Simulation summary

A Zn atom (bonded to 4 O at 1.90 to 2.25 Å) in InGaZnO4 in the amorphous state (no defects, quench #4) was studied in LAK on r2SCAN geometries (remark: such values missed their lab check; a learned potential made the glass; the sign means little, as η is near 1), where its quadrupole coupling C_Q of ⁶⁷Zn equals 27.6 MHz.

Within LAK on r2SCAN geometries, a Zn atom (bonded to 4 O at 1.91 to 2.08 Å) in amorphous In-Ga-Zn oxide (In:Ga:Zn = 1:1:2) (defect-free, quenched sample 3) (remark: such values missed their lab check; a learned potential made the glass; the sign means little, as η is near 1) is found to have a quadrupole coupling C_Q of ⁶⁷Zn of 18.4 MHz.

A Zn atom (bonded to 5 O; to 4 O without the defect; 3.45 Å from the defect) at an O vacancy holding one H (charge -1; as H on metal; the missing O was bonded to 3 In and 1 Zn; nearest metals In at 1.7 Å, In at 2.3 Å, In at 2.5 Å, In at 2.5 Å and Zn at 3.5 Å) in amorphous In-Zn-O with In:Zn = 1:1 was studied in r2SCAN (remark: such values missed their lab check; a learned potential made the glass; it may ionize in a larger cell; metals trap two of the electrons, and in HSE06 such forms are almost never as stable as charge +1), where its quadrupole coupling C_Q of ⁶⁷Zn equals -8.5 MHz and its field-gradient asymmetry η equals 0.68.

Within r2SCAN, a Zn atom (bonded to 4 O; 3.30 Å from the defect) at an O vacancy (charge 0; the missing O was bonded to 3 In and 1 Zn; nearest metals In at 1.5 Å, Zn at 1.8 Å, In at 2.3 Å, In at 2.9 Å and Zn at 3.3 Å) in amorphous mixed oxide of indium, gallium and zinc in the atomic proportions 5:1:6 (remark: such values missed their lab check; a learned potential made the glass) is found to have a quadrupole coupling C_Q of ⁶⁷Zn of 18.5 MHz and a field-gradient asymmetry η of 0.57.

A Zn atom (bonded to 3 O and 1 H; to 4 O without the defect; 1.72 Å from the defect) at an O vacancy holding two H (charge 0; as two H on metals; the missing O was bonded to 1 Ga and 3 Zn; nearest metals Zn at 2.0 Å, Zn at 2.1 Å, Ga at 2.6 Å, Zn at 2.8 Å and Zn at 3.3 Å) in amorphous mixed oxide of indium, gallium and zinc in the atomic proportions 1:3:6 was studied in HSE06 on r2SCAN geometries (remark: such values missed their lab check; a learned potential made the glass), where its quadrupole coupling C_Q of ⁶⁷Zn equals -20.0 MHz.

A Zn atom (bonded to 4 O at 1.88 to 1.99 Å) in amorphous Ga-Zn-O with Ga:Zn = 2:1 (no defects, quench #1) was studied in r2SCAN (remark: such values missed their lab check; a learned potential made the glass), where its quadrupole coupling C_Q of ⁶⁷Zn equals 14.2 MHz and its field-gradient asymmetry η equals 0.83.

Within LAK on r2SCAN geometries, a Zn atom (bonded to 4 O; 3.95 Å from the defect) at an O vacancy holding one H (charge +1; as H on metal; the missing O was bonded to 4 Zn; nearest metals Zn at 2.0 Å, Zn at 2.1 Å, Zn at 2.2 Å, Zn at 2.6 Å and Zn at 3.6 Å) in amorphous In-Zn-O with In:Zn = 1:5 (remark: such values missed their lab check; a learned potential made the glass; includes a lasting rearrangement of the glass) is found to have a quadrupole coupling C_Q of ⁶⁷Zn of -21.2 MHz.

Within r2SCAN, a Zn atom (bonded to 4 O; 3.50 Å from the defect) (the higher in coupling of 2 such) at interstitial H (charge -1; as H on metal; nearest metals In at 1.8 Å, In at 2.5 Å, In at 2.9 Å, In at 3.2 Å and Zn at 3.3 Å) in amorphous mixed oxide of indium, gallium and zinc in the atomic proportions 2:1:3 (remark: such values missed their lab check; a learned potential made the glass; usually not the lowest form at this charge) is found to have a quadrupole coupling C_Q of ⁶⁷Zn of 33.9 MHz and a field-gradient asymmetry η of 0.50.

Within LAK on r2SCAN geometries, a Zn atom (bonded to 3 O and 1 H; to 4 O without the defect; 1.94 Å from the defect) at an O vacancy holding two H (charge +2; as one H on metal and a hydroxyl; the missing O was bonded to 1 In, 1 Ga and 2 Zn; nearest metals Ga at 1.8 Å, Zn at 2.1 Å, In at 2.5 Å, Zn at 2.9 Å and Zn at 3.5 Å) in amorphous mixed oxide of indium, gallium and zinc in the atomic proportions 4:2:3 (remark: such values missed their lab check; a learned potential made the glass) is found to have a quadrupole coupling C_Q of ⁶⁷Zn of -39.0 MHz.

Within r2SCAN, a Zn atom (bonded to 3 O and 1 H; to 4 O without the defect; 1.71 Å from the defect) at an O vacancy holding two H (charge 0; as two H on metals; the missing O was bonded to 2 Ga and 1 Zn; nearest metals Ga at 1.9 Å, Ga at 2.0 Å, Zn at 2.2 Å, Ga at 3.1 Å and Ga at 3.2 Å) in amorphous In-Ga-Zn oxide (In:Ga:Zn = 1:3:2) (remark: such values missed their lab check; a learned potential made the glass) is found to have a quadrupole coupling C_Q of ⁶⁷Zn of 19.9 MHz and a field-gradient asymmetry η of 0.71.